Computed values

WC gives the (110) surface of SrNi2In2 (C2/m) (d_slab = 11.4 Å) a work function of 3.71 eV.